compound & system & method & remark & trap charge state in equilibrium with E$_{F}$ at E$_{v}$ of 4H-SiC [e] & most stable charge state when E$_{F}$ lies at the CBM of 4H-SiC [e] \\
\hline
Si in place of C close to the boundary between the SiO$_{2}$ film and the 4H-SiC(11$\bar{2}$0) substrate & in 4H-SiC, d = 6.8 Å from interface 2, site CN = 4 (Si) & HSE06 & one site in one model; shallow levels aren't counted & 1 & 0.00 \\